r2SCAN+rVV10 with HSE06 band edges run on Na2O(111) with a Bi(0001) overlayer (remark: this method failed a lab check: a barrier's change between two metals on one substrate) finished: electron barrier = 2.57 eV, hole barrier = 1.02 eV
r2SCAN with HSE06 band edges run on VNi2–ZnTe(001) interface (remark: this method failed its lab check) finished: electron barrier = 1.53 eV, hole barrier = 0.43 eV
r2SCAN with HSE06 band edges run on Pt3Si–GaN(10-10) interface (remark: this method failed its lab check) finished: electron barrier = 0.93 eV, hole barrier = 2.22 eV
r2SCAN with HSE06 band edges run on TiGa3–Ga2AsP(110) interface (remark: this method failed its lab check) finished: electron barrier = 1.07 eV, hole barrier = 0.74 eV
r2SCAN with HSE06 band edges run on TiB–Ge(111) interface (remark: this method failed its lab check) finished: electron barrier = 0.49 eV, hole barrier = 0.17 eV
r2SCAN with HSE06 band edges run on RhSb–3C-SiC(100) interface (remark: this method failed its lab check) finished: electron barrier = 0.73 eV, hole barrier = 1.50 eV
r2SCAN with HSE06 band edges run on ErAu–4H-SiC(000-1) interface (remark: this method failed its lab check; 4f levels left out) finished: electron barrier = 1.58 eV, hole barrier = 1.55 eV
r2SCAN+rVV10 with HSE06 band edges run on Ba2MgWO6(111) with a Ti2AlN(0001) overlayer (remark: this method failed a lab check: a barrier's change between two metals on one substrate) finished: electron barrier = 0.26 eV, hole barrier = 4.03 eV
r2SCAN with HSE06 band edges run on MoN on GaN(10-10) (remark: this method failed its lab check) finished: electron barrier = 0.98 eV, hole barrier = 2.17 eV
r2SCAN+rVV10 with HSE06 band edges run on Cs2ZrCl6(100) with a TaN(10-11) (P-62m) overlayer (remark: this method failed a lab check: a barrier's change between two metals on one substrate) finished: electron barrier = 0.75 eV, hole barrier = 4.17 eV
r2SCAN with HSE06 band edges run on Sr–GaN(000-1) interface (remark: this method failed its lab check) finished: electron barrier = 1.46 eV, hole barrier = 1.70 eV
r2SCAN with HSE06 band edges run on Pd–ZnSe(110) interface (remark: this method failed a lab check: a barrier's change between two contacts on one III–V crystal; this method failed a lab check: a barrier's change between two nitrides or other such compounds on Si or Ge) finished: electron barrier = 1.07 eV, hole barrier = 1.22 eV; vs experiment: Pd on ZnSe: Schottky barrier for electrons 1.3 eV (film, MBE layer, MSM photodetector contact)
r2SCAN+rVV10 with HSE06 band edges run on P4/mmm NbIr(100) on Pbam Bi2Al4O9(010) (remark: this method failed a lab check: a barrier's change between two metals on one substrate) finished: electron barrier = 0.43 eV, hole barrier = 3.43 eV
r2SCAN with HSE06 band edges run on Fe3Si on 4H-SiC(000-1) (remark: this method failed its lab check) finished: electron barrier = 1.28 eV, hole barrier = 1.85 eV
r2SCAN+rVV10 with HSE06 band edges run on BaB2O4(11-20) with a RuAl(111) overlayer (remark: this method failed a lab check: a barrier's change between two metals on one substrate) finished: electron barrier = 2.22 eV, hole barrier = 4.51 eV
r2SCAN+rVV10 with HSE06 band edges run on ZnCl2(010) with a CrB(010) overlayer (remark: this method failed a lab check: a barrier's change between two metals on one substrate) finished: electron barrier = 1.62 eV, hole barrier = 3.95 eV
r2SCAN+rVV10 with HSE06 band edges run on Rh(111)/YAlO3(100) interface finished: electron barrier = 3.74 eV
r2SCAN with HSE06 band edges run on Cu2Sb–ZnO(0001) interface (remark: this method failed its lab check) finished: electron barrier = -0.49 eV, hole barrier = 2.99 eV
r2SCAN+rVV10 with HSE06 band edges run on Pm-3n Nb3Te(100) on Fdd2 Sr3P4(010) (remark: this method failed a lab check: a barrier's change between two metals on one substrate) finished: electron barrier = 0.36 eV, hole barrier = 1.14 eV
r2SCAN with HSE06 band edges run on MoB–CdSe(0001) interface (remark: this method failed its lab check) finished: electron barrier = -0.44 eV, hole barrier = 1.86 eV
r2SCAN with HSE06 band edges run on Mo5Si3 on Si(111), with segregated Ir (remark: this method failed its lab check) finished: electron barrier = 0.65 eV, hole barrier = 0.47 eV
r2SCAN with HSE06 band edges run on RuAl on ZnTe(001) (remark: this method failed a lab check: a barrier's change between two contacts on one III–V crystal; this method failed a lab check: a barrier's change between two nitrides or other such compounds on Si or Ge) finished: electron barrier = 1.37 eV, hole barrier = 0.59 eV
r2SCAN with HSE06 band edges run on TiSb–SiGe(100) interface (remark: this method failed its lab check) finished: electron barrier = 0.41 eV, hole barrier = 0.62 eV
r2SCAN with HSE06 band edges run on Mo3Si–Si(100) interface, with Be segregated at the interface (remark: this method failed its lab check) finished: electron barrier = 0.48 eV, hole barrier = 0.64 eV